| crystal | symmetry | method | exfoliation energy (E<sub>exf</sub>) [meV Å⁻²] | E<sub>exfol</sub>/atom [meV/atom] | single-layer electronic density of states at the Fermi energy [per eV per atom] | monolayer band overlap [eV] |
|---|---|---|---|---|---|---|
| AmSe<sub>2</sub>I<sub>2</sub> | P-1 | r2SCAN+rVV10 | 14.5 | 73 | 0.21 | 0.05 |